PBEsol on r2SCAN+rVV10 geometries predicts that the perovskite polymorph of LaLuO₃ ((111) film at 0% biaxial strain, space group Pnma, pseudocubic axes a ≤ b ≤ c) (remark: not checked against measurements) has a mean Born dynamical charge of oxygen in the a direction of -2.71 e, a ⟨Z*bb⟩ of O of -2.71 e and a Born effective charge along c averaged over all O ions of -2.54 e.
rev-vdW-DF2//r2SCAN+rVV10 gives Si₂Cl₆ adsorbed on Si₀.₅Ge₀.₅(100) with OH on the Si and H on the Ge of each dimer, on alternate sides of the row (adsorbed as the whole molecule, 0.82 per square nanometre) (remark: not checked against measurements; one random arrangement of the alloy) an adsorption energy E_ads (negative = exothermic) of -0.54 eV.
HSE06-D3(BJ)//r2SCAN+rVV10 gives the reaction NH3(g) + H* → NH2* + H2(g) (exchange with a surface group; the molecule's H atom bonds to the surface group's H atom, and the rest of the molecule stays on the surface) at a surface In atom on otherwise bare InN(101̄0) (cell cross-section 1.61 nm² parallel to the surface) (remark: not checked against measurements; a lower path may exist) a ΔE‡ (from the adsorbed state) of 1.81 eV, a relative energy of the transition state (zero = separated reactants) of 0.28 eV and a reverse barrier from the adsorbed products of 0.59 eV.
HISS predicts that an N vacancy near the Si₃N₄/GaN interface, polar faces of GaN (2.2 Å from the N-face GaN (0001̄) interface (interface 2) into the amorphous Si₃N₄, bonded to 3 Si) (remark: one site in one model; its rebonding leaves an atom further out short of a bond; not converged with the cell's size; the same calculation in HSE06 missed its lab check) has a Hubbard U of the defect level, U_eff, with q = +1 as the middle charge state of 2.34 eV.
harmonic transition-state theory on optB88-vdW//rev-vdW-DF2 predicts that the reaction BH* → B* + H* on Ir(211) precovered with 14.6 F per nm² (1.09 nm² cell) (remark: the same calculation in rev-vdW-DF2 missed its lab check on clean surfaces' barriers; the layer rearranges into a higher form than its reference, and a lower one may exist; the layer has a lower arrangement that the search missed; the layer rearranges into a lower form than its reference) has a log10 of the forward rate constant in s⁻¹ at 200 °C of 5.2, a log10 of the forward rate constant in s⁻¹ at 300 °C of 6.6 and a log10 of the forward rate constant in s⁻¹ at 400 °C of 7.6.
r2SCAN predicts that an In atom (bonded to 5 O; 2.90 Å from the defect) at interstitial H (charge -1; as H on metal; nearest metals Zn at 1.6 Å, Zn at 1.7 Å, In at 2.9 Å, In at 2.9 Å and Zn at 3.0 Å) in a-In–Ga–Zn–O with cation ratio In:Ga:Zn = 1:1:4 (remark: not checked against measurements; a learned potential made the glass; usually not the lowest form at this charge; without the cell's charged background, about 0.2 eV higher per unit of positive charge; with the core hole its sign may differ) has an initial-state In 1s binding energy relative to the average for indium in the defect-free film of -0.12 eV and a ΔEB(In 1s, initial state) with respect to the same site in the defect-free cell of 0.09 eV.
r2SCAN+rVV10 predicts that Sr-doped m-HfO₂ (P21/c), 6.25 cat% Sr, with 3.12% compensating O vacancies (film constrained in plane to the (001) net of the polar phase, biaxially strained by -2%, own lowest-energy orientation, alloy modeled by one Hf₃₀Sr₂O₆₂ SQS) (remark: not checked against measurements) has a ΔE vs. polar Pca21 film of 10.5 meV per formula unit.
r2SCAN+rVV10 gives F₂ on clean monoclinic HfO₂(001) (coverage 0.95 per nm², reacted: split into 2 × F (on Hf), 1 F-F bond opened) (remark: the surface is metastable, as it has a lower form) a nonlocal dispersion component of E_ads of -0.19 eV.
r2SCAN molecular dynamics gives the recoil ejection of I from the surface of hydrogen-terminated silicon (111) surface (one H per topmost atom) after replacing 2.6 hydrogen atoms per square nanometer with iodine (single trajectory, topmost I bonded to 1 surface Si atom and given 4.287 eV of kinetic energy along the outward normal, 1.15 nm² supercell, T = 0 K) a maximum restoring force F_max on I of 2.05 eV/Å, an outward z-displacement of I at max. force of 0.85 Å, a polar ejection angle θ as the I clears the surface of 0 deg, an in-plane Ek of the I recoil as it escapes the surface of 0.00 eV, a kinetic energy in the slab upon escape of the iodine atom of 0.56 eV and a maximum substrate atom displacement at the moment of I escape of 0.26 Å.
LAK on r2SCAN geometries gives a Ga atom (bonded to 4 O; 3.79 Å from the defect) at an O vacancy holding two H (charge +2; as one H on metal and a hydroxyl; the missing O was bonded to 2 Ga and 1 Zn; nearest metals Ga at 1.9 Å, Ga at 1.9 Å, Ga at 3.5 Å, Zn at 3.8 Å and Ga at 3.8 Å) in amorphous gallium-zinc oxide (1:1 Ga:Zn) (remark: such values missed their lab check; a learned potential made the glass; includes a lasting rearrangement of the glass) a C_Q (e²qQ/h) of ⁷¹Ga of -14.5 MHz.
r2SCAN gives a Ga atom (bonded to 4 O; 3.03 Å from the defect) at an O vacancy with one H 4.4 Å away (charge +1; as H on metal; the missing O was bonded to 2 Ga and 1 Zn; the metals nearest to the vacant site are Ga at 1.8 Å, Ga at 2.0 Å, Zn at 2.7 Å, Zn at 2.9 Å and Zn at 3.2 Å) in amorphous phase of InGaZnO₄ (3 K/ps quench) (remark: such values missed their lab check; a learned potential made the glass) a C_Q (e²qQ/h) of ⁷¹Ga of -19.7 MHz and a ηQ of 0.43.
r2SCAN with a full core hole gives an O atom (neighbours Zn at 1.92 Å (which has 4 O), Zn at 1.94 Å (5 O), In at 2.12 Å (5 O), In at 2.23 Å (6 O)) in amorphous In-Zn oxide (In:Zn = 1:3) (defect-free, quenched sample 7, 1 eV broadening, energy scale calibrated to ZnO's measured peak) (remark: such values missed their lab check; a learned potential made the glass) an O K-edge XANES onset energy at σ = 0.25 Mb of 532.11 eV, a normalized first moment of the O K-edge XAS spectrum over 528–548 eV of 538.72 eV, an oxygen K-edge absorption peak energy (1st of 2 peaks) of 534.7 eV and an energy of the 2nd of 2 peaks in the O K-edge XANES of 537.8 eV.
r2SCAN+rVV10//rev-vdW-DF2 predicts that dissociation of adsorbed CH₂CH(CH₂)N into CH₂CHCH₂* and N* on Al-terminated NiAl(100) (remark: the same calculation in rev-vdW-DF2 missed its lab check) has an energy barrier for the surface reaction from the adsorbed initial state of 1.12 eV.
LAK on r2SCAN geometries gives a Zn atom (bonded to 4 O; 3.65 Å from the defect) at interstitial H (charge +1; as a hydroxyl; nearest metals Ga at 2.5 Å, Ga at 2.6 Å, Ga at 3.1 Å, Ga at 3.4 Å and Ga at 3.5 Å) in amorphous gallium-zinc oxide (5:1 Ga:Zn) (remark: such values missed their lab check; a learned potential made the glass) a ⁶⁷Zn quadrupole coupling constant (C_Q) of 31.4 MHz.
r2SCAN predicts that a Li–vacancy defect pair (LiGa–VO) in β-gallium oxide in C2/m (net charge 0, O and Ga sites with O–Ga bond lengths of 1.84–1.94 Å (×3) and 1.84–1.87 Å (×4) respectively) (remark: such values missed their lab check) has an initial-state O 1s BE shift vs. the perfect crystal (avg. of 2 atoms, 2.1 Å from defect center) of -1.37 eV, an initial-state O 1s core-level shift ΔEB with respect to the perfect crystal for the atom at 2.4 Å from the defect centre of -1.13 eV, an initial-state O 1s BE shift vs. the perfect crystal (avg. of 2 atoms, 3.1 Å from defect center) of 0.36 eV, an initial-state O 1s core-level shift ΔEB with respect to the perfect crystal for the atom at 3.6 Å from the defect centre of 0.68 eV, an initial-state O 1s BE shift vs. the perfect crystal (avg. of 2 atoms, 3.7 Å from defect center) of 0.32 eV and an initial-state O 1s core-level shift ΔEB with respect to the perfect crystal for the atom at 3.9 Å from the defect centre of -0.17 eV.
BEEF-vdW on rev-vdW-DF2 geometries gives an ordered monolayer of the thiol C12H26S (R-SH → RS* + ½ H2, R = dodecyl) on Nb(110) (clean surface) (5.21 molecules per square nanometre, with 2 in the computational cell) (remark: not checked against measurements) an energy of reaction per attached molecule starting from the unfunctionalised substrate and the gas (negative if downhill) of -2.98 eV and a work function of the unfunctionalized surface of 4.68 eV.
r2SCAN on HSE06 geometries predicts that a C–Ge defect pair (CO–GeAl) in alpha-alumina in R3̄c (charge +1, spin 1, about C1 symmetry, nucleus: Al with 5 O at 1.82 to 2.04 Å and 1 C at 2.11 Å, 2.11 Å from the atom with the most spin) (remark: the isotropic part lacks core polarization) has an isotropic hyperfine parameter a for ²⁷Al of 14.4 MHz and a b(²⁷Al) = (A∥ − A_iso)/2 of 4.06 MHz.
HSE06 on r2SCAN geometries predicts that an H atom (of a hydroxyl; nearest O at 0.987 and 1.86 Å; its O has Ga at 1.90 Å (which has 5 O), In at 2.08 Å (5 O)) at interstitial H (charge +1; as a hydroxyl; nearest metals Ga at 2.5 Å, In at 2.7 Å, In at 2.8 Å, Ga at 3.1 Å and In at 3.1 Å) in amorphous indium-gallium oxide (2:1 In:Ga) (remark: such values missed their lab check, which had only other elements; a learned potential made the glass; includes a lasting rearrangement of the glass) has a ²H C_Q of 0.229 MHz and a ηQ of 0.09.
LC-ωPBE-D3(BJ)/SMD//B3LYP-D4 predicts that the aqueous cleavage of the Si-N bond of Si(NHSiH3)(NH2)2-NH2 (a cluster model of silicon nitride) by HF with H3PO4 (3 further explicit waters, etchant at 1 mol/L, its parts already together, associative path) (remark: this method missed its lab check) has a G(reactant complex) − G(separated reactants) at 25 °C of -26.9 kJ/mol, an activation free energy from the separated reactants to the first transition state (Si–O bond formation) at 25 °C of -5.8 kJ/mol, a ΔG for forming the first intermediate, an adduct, from the separate reactants at 25 °C of -88.8 kJ/mol, a Gibbs free energy ΔG at 25 °C of the second transition state, in which the Si–F bond forms and hydrogen is transferred, referenced to infinitely separated reactants of -12.7 kJ/mol, a ΔG(IM2) relative to isolated reactants (adduct, T = 25 °C) of -90.9 kJ/mol and a ΔG(INT3, adduct) vs. separated reactants at 25 °C of -118.4 kJ/mol.
HSE06 gives a Si vacancy containing 4 H atoms close to the interface between Si₂N₂O and the underlying Si(001) (d_int = 3.5 Å (in Si, from interface #1)) (remark: one site in one model; not checked against measurements) an E_bind (positive = bound) referenced to 4 H atoms in vacuum, EF = EC of Si of 12.56 eV.
RPBE on r2SCAN geometries predicts that Zn incorporated on the Nb sublattice (ZnNb) in niobium trialuminide in I4/mmm (remark: not checked against measurements) has a dissolution energy of Zn with elemental bulk Zn and Nb as reference states of 2.82 eV.
binary-encounter-Bethe (BEB) theory on G0W0 levels//ωB97X-D3(BJ) predicts that gaseous Hf(NMe2)2(OH)2 (name: bis(dimethylamido)dihydroxohafnium) (remark: not checked against measurements) has a total EI cross section (8 eV) of 0.0189 Å², a total EI cross section (10 eV) of 0.683 Å², a total EI cross section (12 eV) of 1.64 Å², a total EI cross section (15 eV) of 4.34 Å², a total EI cross section (20 eV) of 10.1 Å² and a total EI cross section (30 eV) of 18.3 Å².
HISS + one-dimensional multiphonon theory with HSE06 coupling gives a Mg–P defect pair (MgSi–PSi) in quartz (silica) in P3₂21 (net spin moment: 0 μB for charge +1, 1 μB for charge 0, metastable defect configuration for charge 0) (remark: it has rearranged away from the named sites; a lower electronic state was found; one vibration describes it poorly; from an extrapolated curve; other routes probably dominate; such values missed their lab check badly, and real capture can be far faster) a direct multiphonon electron capture cross-section at 300 K, charge state +1 of 6.7e-15 cm².
HSE06 predicts that an As–B defect pair (AsN–BGa) in gallium nitride (overall spin moment 1 μB when the defect charge is +1, 0 μB when it is 0) (remark: such energies were too low in their lab check) has a vertical photoluminescence energy for electron capture at charge +1 of 1.87 eV, an optical ionization energy (vertical) for electron detrapping from charge 0 of 3.11 eV, a vertical emission energy for radiative capture of a hole by the defect in charge state 0 of 0.10 eV and a vertical hole photoionization energy of the defect in charge state +1 of 1.35 eV.
rev-vdW-DF2 gives the reaction Mo2N(s) + MoBr4(g) → 2 MoBr2(s) + MoN(s) (remark: this method missed its lab check, putting depositions too far uphill) a ZPE-uncorrected reaction energy (electronic energies only) of -2.63 eV, a reaction free energy at 200 °C with each gas at 1 bar of -1.35 eV, a reaction free energy at 300 °C with each gas at 1 bar of -1.10 eV and a reaction free energy at 400 °C with each gas at 1 bar of -0.85 eV.
r2SCAN predicts that vacancy-mediated Pt diffusion on the Ag sublattice in silver (path: the lowest for long-range travel) (remark: a rival form or path lies close; the same calculation in PBEsol missed its lab check) has a migration volume ΔVm = ∂Em/∂P of 3.5 Å³, a lowest slope of migration energy vs. tensile biaxial strain in the (111) plane among hop orientations of -31 meV/%, a biaxial strain sensitivity of the activation energy for migration, (111) plane, tension positive, signed maximum over orientations of -17 meV/%, a minimum strain derivative of the migration barrier over orientations, uniaxial stress along [100] (tensile strain positive) of -65 meV/% and an upper limit over orientations of the slope of hopping barrier versus tensile strain, uniaxial loading along [100] of 27 meV/%.
harmonic transition-state theory on optB88-vdW//rev-vdW-DF2 predicts that COH* → OH* + C* over the Si-terminated ZrSi₂(021) surface, axes c < a < b (remark: the same calculation in rev-vdW-DF2 missed its lab check on barriers) has a log10 of the forward rate constant in s⁻¹ at 200 °C of 9.3, a log10 of the forward rate constant in s⁻¹ at 300 °C of 9.9, a log10 of the forward rate constant in s⁻¹ at 400 °C of 10.2 and a log10 of the backward rate constant in site⁻¹ s⁻¹ at 300 °C and unit coverages of -8.1.
PBEsol on HSE06 geometries gives Ru on Ti's site in tetragonal SrTiO3 in I4/mcm (charge +1, spin 3/2, about C1 symmetry, nucleus: O with 1 Ru at 1.95 Å, 1 Ti at 1.98 Å and 2 Sr at 2.68 to 2.69 Å, 1.95 Å from the atom with the most spin) (remark: some of the distortion may be the host's own) an isotropic hyperfine parameter a for ¹⁷O of -0.31 MHz, a ¹⁷O dipolar hyperfine coupling T (A∥ = a_iso + 2T) of 3.11 MHz, a ¹⁷O quadrupole coupling constant of -3.43 MHz and a spin density integrated over the atom's Voronoi cell of 0.125 electrons.
r2SCAN+rVV10 predicts that the reaction Si-O + H2O → Si-OH + H-O of one molecule with one Si-O bond in TiSi₂O₆ (amorphous) (one representative 1.61 Å Si–O bond in a 139° Si–O–Ti linkage, with 4 O ligands on the attacked Si and 1 Si and 1 Ti on the leaving O) (remark: a learned potential made the glass; other bonds change too; counted from a lower form of the glass) has a change in zero-point energy on forming the prereaction complex from the gas-phase molecule and the empty glass of 0.06 eV.
vdW-DF2 predicts that SiMe3(NMe2) adsorbed on bare Au(111) (coverage 0.86 per nm², intact) (remark: the same calculation in r2SCAN+rVV10 missed its lab check; the real surface's reconstruction is left out) has an adsorption energy E_ads (negative = exothermic) of -0.70 eV.
TASK on r2SCAN geometries gives nitrogen-doped SiGe (F-43m) with a dopant concentration of 2.2×10²⁰ atoms/cm³ (0.926% of the germanium replaced) (ordered alloy host, periodically repeated neutral impurities of 3m point symmetry, r2SCAN lattice of the dopant-free host, spin-orbit coupling not included) (remark: not checked against measurements; one dopant per cell can't show mixed charge states) a free-carrier-to-dopant ratio n_free/N_dop (carriers in host bands) of 0.00.
rev-vdW-DF2 gives the band of the wag of NH2 bonded to two Mo (one mode per cell) at the reacting site after the step NH3 → NH2* + H* (NH3 dissociates at a bond to H) on Mo(110), with half a layer of O in threefold hollows (2×1) (1.1 nm² cell) (remark: such values missed their lab check in r2SCAN+rVV10; the product may have lower forms) an ω_harm of 763 cm^-1.